First-principles data

Q: What does hybrid DFT (HSE06) give for Co_i diffusion in diamond cubic Si [No. 227] (path: the lowest for long-range travel, charge 0) (remark: a rival form or path lies close; the same calculation in r2SCAN missed its lab check)?
A: The minimum eigenvalue of ΔP_ij = P_ij(saddle) − ⟨P_ij(ground state)⟩, averaged over orientations, P being the elastic dipole tensor (positive for expansion) is 1.4 eV, the second-largest eigenvalue of the migration dipole tensor P_sad − ⟨P_gs⟩, ground state averaged over its orientations, positive sign for dilation is 2.3 eV and the ΔP_max, largest principal elastic dipole of the transition state after subtracting the orientation-averaged ground-state dipole (positive for dilatation of the crystal) is 3.9 eV.

Q: What does hybrid DFT (HSE06) give for Ga_i diffusion in sinoite (Si2N2O) (path: the lowest for long-range travel along one line, charge +1) (remark: not checked against measurements)?
A: The minimum eigenvalue of ΔP_ij = P_ij(saddle) − ⟨P_ij(ground state)⟩, averaged over orientations, P being the elastic dipole tensor (positive for expansion) is -3.6 eV, the second-largest eigenvalue of the migration dipole tensor P_sad − ⟨P_gs⟩, ground state averaged over its orientations, positive sign for dilation is -0.7 eV and the ΔP_max, largest principal elastic dipole of the transition state after subtracting the orientation-averaged ground-state dipole (positive for dilatation of the crystal) is 6.8 eV.

Q: What does DFT (r2SCAN) give for Si_i diffusion in monoclinic ZrO2 (path: the lowest for long-range travel within one plane, charge +4) (remark: not checked against measurements)?
A: The minimum eigenvalue of ΔP_ij = P_ij(saddle) − ⟨P_ij(ground state)⟩, averaged over orientations, P being the elastic dipole tensor (positive for expansion) is -20.1 eV, the second-largest eigenvalue of the migration dipole tensor P_sad − ⟨P_gs⟩, ground state averaged over its orientations, positive sign for dilation is 3.7 eV and the ΔP_max, largest principal elastic dipole of the transition state after subtracting the orientation-averaged ground-state dipole (positive for dilatation of the crystal) is 15.8 eV.

Task: estimate the hybrid DFT (HSE06) result for H migration by the interstitial mechanism in zinc-blende InP [F-43m] (path: the lowest for long-range travel, charge +1) (remark: the same calculation in r2SCAN missed its lab check).
Answer: minimum eigenvalue of ΔP_ij = P_ij(saddle) − ⟨P_ij(ground state)⟩, averaged over orientations, P being the elastic dipole tensor (positive for expansion) -9.0 eV, second-largest eigenvalue of the migration dipole tensor P_sad − ⟨P_gs⟩, ground state averaged over its orientations, positive sign for dilation -1.8 eV and ΔP_max, largest principal elastic dipole of the transition state after subtracting the orientation-averaged ground-state dipole (positive for dilatation of the crystal) -1.6 eV

Task: estimate the hybrid DFT (HSE06) result for P_i diffusion in low quartz (SiO2) (path: the lowest for long-range travel along one line, charge -1) (remark: a rival form or path lies close; not checked against measurements).
Answer: minimum eigenvalue of ΔP_ij = P_ij(saddle) − ⟨P_ij(ground state)⟩, averaged over orientations, P being the elastic dipole tensor (positive for expansion) -9.4 eV, second-largest eigenvalue of the migration dipole tensor P_sad − ⟨P_gs⟩, ground state averaged over its orientations, positive sign for dilation -5.0 eV and ΔP_max, largest principal elastic dipole of the transition state after subtracting the orientation-averaged ground-state dipole (positive for dilatation of the crystal) 1.6 eV

Task: estimate the hybrid DFT (HSE06) result for migration of the B_C–V_C pair in C [No. 227] (path: the lowest for long-range travel, charge -1) (remark: the same calculation in r2SCAN missed its lab check).
Answer: minimum eigenvalue of ΔP_ij = P_ij(saddle) − ⟨P_ij(ground state)⟩, averaged over orientations, P being the elastic dipole tensor (positive for expansion) -28.2 eV, second-largest eigenvalue of the migration dipole tensor P_sad − ⟨P_gs⟩, ground state averaged over its orientations, positive sign for dilation 8.2 eV and ΔP_max, largest principal elastic dipole of the transition state after subtracting the orientation-averaged ground-state dipole (positive for dilatation of the crystal) 15.5 eV

Q: What does RPBE give for Au migration by the vacancy mechanism in MnP-type NiSi [Pnma] (path: the lowest for long-range travel along one line, on Ni's site, paired with a vacancy of Ni) (remark: a rival form or path lies close; not checked against measurements)?
A: The minimum eigenvalue of ΔP_ij = P_ij(saddle) − ⟨P_ij(ground state)⟩, averaged over orientations, P being the elastic dipole tensor (positive for expansion) is 0.3 eV, the second-largest eigenvalue of the migration dipole tensor P_sad − ⟨P_gs⟩, ground state averaged over its orientations, positive sign for dilation is 3.4 eV and the ΔP_max, largest principal elastic dipole of the transition state after subtracting the orientation-averaged ground-state dipole (positive for dilatation of the crystal) is 5.8 eV.

Q: What does DFT (PBEsol) give for Ni migration by the interstitial mechanism in beta-Ga2O3 [C2/m] (path: the lowest for long-range travel along one line, charge +2) (remark: a rival form or path lies close; the supercell may bias an open shell's anisotropy; not checked against measurements)?
A: The minimum eigenvalue of ΔP_ij = P_ij(saddle) − ⟨P_ij(ground state)⟩, averaged over orientations, P being the elastic dipole tensor (positive for expansion) is -12.8 eV, the second-largest eigenvalue of the migration dipole tensor P_sad − ⟨P_gs⟩, ground state averaged over its orientations, positive sign for dilation is -5.9 eV and the ΔP_max, largest principal elastic dipole of the transition state after subtracting the orientation-averaged ground-state dipole (positive for dilatation of the crystal) is 4.0 eV.